crystal & system & theory & remark & result \\
\hline
borosilicate glass (BSG) with 4 B atoms per 15 Si atoms (Si30B8O72 cell) & one H2O molecule, at one cell's bottleneck, in a ring of 8 Si, 2 B and 10 O atoms, centred 2.21 Å from the nearest atom of the undisturbed glass, closest contact H to O 1.86 Å & PBE0-D3(BJ) on r2SCAN+rVV10 geometries & not checked against measurements; the glass is a bond-switching model; a lower path may be missing & activation energy for permeation, from the gas phase to the top of the easiest path through the glass 0.50 eV; percolation barrier for diffusion through the glass, measured from the deepest site 1.00 eV \\
amorphous CaMgSi2O6 & one H2 molecule, at one cell's bottleneck, in a ring of 4 Ca, 1 Mg, 1 Si and 6 O atoms, centred 1.93 Å from the nearest atom of the undisturbed glass, closest contact H to O 2.01 Å & PBE0-D3(BJ) on r2SCAN+rVV10 geometries & not checked against measurements; a learned potential made the glass & activation energy for permeation, from the gas phase to the top of the easiest path through the glass 0.75 eV; percolation barrier for diffusion through the glass, measured from the deepest site 0.81 eV \\
a-La2Si2O7 & one H2 molecule, at one cell's bottleneck, in a ring of 2 La, 3 Si and 5 O atoms, centred 0.85 Å from the nearest atom of the undisturbed glass, closest contact H to O 2.03 Å & r2SCAN on r2SCAN+rVV10 geometries & not checked against measurements; a learned potential made the glass; bonds of the glass change & activation energy for permeation, from the gas phase to the top of the easiest path through the glass 1.13 eV; percolation barrier for diffusion through the glass, measured from the deepest site 1.12 eV \\
a-TiSi2O6 & one CO2 molecule, at one cell's bottleneck, in a ring of 7 Si and 7 O atoms, centred 1.74 Å from the nearest atom of the undisturbed glass, closest contact C to O 2.56 Å & r2SCAN+rVV10 & not checked against measurements; a learned potential made the glass; for the intact gas, which may also react with the glass & activation energy for permeation, from the gas phase to the top of the easiest path through the glass 0.81 eV; percolation barrier for diffusion through the glass, measured from the deepest site 1.42 eV; zero-point energy correction to the permeation barrier 0.05 eV \\